Calculated properties

Pd2Ni2GeSi3 (space group Pm) by SevenNet-l3i5 (machine-learned potential) -> lowest q = 0 optical phonon frequency ν<sub>opt</sub> (minus sign if imaginary) 88.41 cm-1
Ta<sub>3</sub>C<sub>2</sub>Si (space group P6<sub>3</sub>/mmc) by DFT-PBEsol -> cell volume per atom 12.6 Å3/atom
Mo<sub>3</sub>IrO<sub>8</sub> (space group R-3), -0.8% (0001) biaxial strain by DFT-HSE06 -> net magnetization 0.42 μB per atom
TiMo<sub>5</sub>N<sub>6</sub> (space group C2/m) by PET-OMAD-S (machine-learned potential) -> cell volume per atom 9.7 Å3/atom
Cd3NiO4 (space group I4mm), on the lattice of Cd3PbO4 by rVV10 (remark: doubtful) -> DOS near E<sub>F</sub> (about ±0.2 eV) 0.389 states/eV per atom
LaCoO3 (space group Imma) by DFT-PBE -> net magnetization 0.22 μB per atom; vs measured: LaCoO3 (perovskite, pseudocubic): saturation moment per atom 0.7 μB (10 K, per Co, at 25 kOe in plane; epitaxial film, tensile-strained on SrTiO3/Si(100), SQUID magnetometry)
B2 AlRh (space group Pm-3m) by DFT-PBEsol (remark: without LO-TO splitting) -> highest-frequency Γ mode without LO–TO splitting 290 cm-1
CdNi2Cl6, sheet by DFT-HSE06 -> net magnetization 0.44 μB per atom
ZrS<sub>2</sub>, nanosheet by DFT-r2SCAN -> computed band gap E<sub>g</sub> 1.58 eV
Ti<sub>2</sub>SiGe (space group Pmmm), sheared by +4.5% between the [010] and [001] axes by DFT-PBEsol -> DOS near E<sub>F</sub> (about ±0.2 eV) 0.543 states/eV per atom, E<sub>strained</sub> − E<sub>unstrained</sub> -2.310 meV/atom, stress in shear -0.682 GPa
Nb2Se5 (space group I4/mmm) by DFT (LDA) -> formation energy per atom -0.20 eV atom⁻¹
Mg<sub>4</sub>SnSiO<sub>8</sub> (space group F-43m) by DFT-r2SCAN (remark: doubtful) -> directional harmonic mean hole mass ⟨1/m<sub>h</sub>*⟩⁻¹ 3.482 m_0
B<sub>4</sub>NPAs<sub>2</sub> (space group Pmm2), P = 1.5 GPa by PBE+D3(BJ) -> b lattice parameter 6.608 Å, calculated density 3.520 g/cc, average nearest-neighbour interatomic distance 1.723 Å, volumetric strain -4.799 %
FeRhO<sub>4</sub>, nanosheet, constrained to the FeCoO<sub>4</sub> lattice by DFT (LDA) -> DOS near E<sub>F</sub> (about ±0.2 eV) 0.776 states/eV per atom, DOS spin polarization near E<sub>F</sub> -39.72 %, largest on-site spin moment 1.865 μ_B
In<sub>2</sub>Al<sub>8</sub>P<sub>5</sub>Sb<sub>5</sub> (space group Cm), +3% [010] uniaxial strain by DFT-PBE -> directional harmonic mean hole mass ⟨1/m<sub>h</sub>*⟩⁻¹ 0.349 m_0, E<sub>strained</sub> − E<sub>unstrained</sub> 6.108 meV/atom, σ (uniaxial, tension positive) 2.466 GPa
Pb<sub>3</sub>Zr<sub>2</sub>TiO<sub>9</sub> (space group Amm2) by SevenNet-l3i5 (machine-learned potential) -> formation energy per atom -2.38 eV atom⁻¹